We ran PW91 on Pb substituting for Ga in Ga4AsN3 (P-43m) (1 in 16) (remark: doubtful) and found that its computed maximum bandgap in the neighbourhood of the Fermi energy is 0.721 eV.
We ran PBEsol+D3 on SnC (P6$_{3}$mc) and found that its computed maximum bandgap in the neighbourhood of the Fermi energy is 0.807 eV and its computed highest occupied to lowest unoccupied eigenvalue gap is 0.807 eV.